DFT results

Compound, System, Functional, Remark, Segregation energy ΔE_seg from a bulk Cu substitutional site (negative if bound) [eV]
Mn at the coincidence interface of Cu(111) with O-terminated α-quartz SiO2(0001), "substituting on the most open Cu site, one solute atom per 0.66 nm², matched at 4:1 surface cells, rotated by 0°, SiO2 strained by 2.8% and 2.8%", DFT (r2SCAN), "not checked against measurements; an idealized interface, with no sites tried inside the SiO2", -1.20
Al at the Σ5 (001) twist grain boundary in fcc Cu, "substituting on the most open Cu site, one solute atom per 0.64 nm²", DFT (r2SCAN), this method missed its lab check, -0.10